Computed values

CH2CNHC* → CH2CNC* + H* on Ru(0001)
functional: r²SCAN+rVV10//rev-vdW-DF2
remark: the same calculation in rev-vdW-DF2 missed its lab check
activation energy from the adsorbed reactant: 1.30 eV

transfer of one H atom from adsorbed cyclo[CH2CH2CH2CH2CH2] to the surface, giving cyclo[CH2CH2CH2CH2CH]*, on the silicon-terminated (111) facet of CoSi2
functional: optB88-vdW//rev-vdW-DF2
remark: the same calculation in rev-vdW-DF2 missed its lab check
activation energy from the adsorbed reactant: 1.19 eV
transition-state energy relative to the gas-phase reactant: 0.70 eV